crystal & space group & system & theory & remark & strain energy E$_{s}$ [meV/atom] & average of the two in-plane principal stresses (tension taken as positive) [GPa] \\
\hline
ZnCr$_{2}$O$_{4}$ & Fd$\bar{3}$m, no. 227 & under biaxial strain of -2.4% in the (001) plane & MACE-MPA-0 (machine-learned potential) & not the ground state & 8.326 & -5.162 \\
Hf$_{2}$P$_{3}$I$_{3}$ & Pm, no. 6 & under biaxial strain of +1% in the (001) plane & rev-vdW-DF2 & - & 1.171 & 0.591 \\